{"compound": "Li4Ni3Mn(PO4)4", "space_group": "Pm, No. 6", "method": "r²SCAN+U", "Curie temperature [K]": 32, "mean field temperature [K]": 49, "Curie Weiss temperature [K]": -37, "magnon bandwidth [meV]": 15, "spin wave stiffness [meV Å²]": 86, "exchange stiffness [pJ/m]": 0.37}